DFT results

Calculations on tin impurity atoms dissolved in tantalum heminitride (space group No. 162) (chemical potentials bounded by the elemental phases or spontaneous vacancy formation, competing compounds not considered) with PBEsol on r²SCAN geometries (remark: the same calculation in r2SCAN missed its lab check; this route is in doubt) yield an equilibrium activation energy for diffusion by the Ta vacancy mechanism, relative to its most stable site (Ta-rich limit) of 6.16 eV and an equilibrium Ea for Ta-vacancy-assisted diffusion from the ground-state site, N-rich of 4.57 eV.

Calculations on dissolved Ni in TaSi2 (space group P6222) (rich limits set by the pure elements or spontaneous vacancies, ignoring other compounds) with RPBE on r²SCAN geometries (remark: the same calculation in r2SCAN missed its lab check; this route is in doubt) yield an equilibrium activation energy for diffusion by the Ta vacancy mechanism, relative to its most stable site (Ta-rich limit) of 10.26 eV and an equilibrium Ea for Ta-vacancy-assisted diffusion from the ground-state site, Si-rich of 6.93 eV.

Calculations on dissolved W in TaN (space group P-6m2) (rich limits set by the pure elements or spontaneous vacancies, ignoring other compounds) with optB86b-vdW on r²SCAN geometries (remark: the same calculation in r2SCAN missed its lab check) yield an equilibrium activation energy for diffusion by the Ta vacancy mechanism, relative to its most stable site (Ta-rich limit) of 7.24 eV and an equilibrium Ea for Ta-vacancy-assisted diffusion from the ground-state site, N-rich of 4.57 eV.

With r²SCAN, we obtain for tungsten impurity atoms dissolved in tantalum(IV) carbide (space group No. 225) (chemical potentials bounded by the elemental phases or spontaneous vacancy formation, competing compounds not considered) (remark: this method missed its lab check) an equilibrium activation energy for diffusion by the Ta vacancy mechanism, relative to its most stable site (Ta-rich limit) of 7.45 eV and an equilibrium Ea for Ta-vacancy-assisted diffusion from the ground-state site, C-rich of 6.82 eV.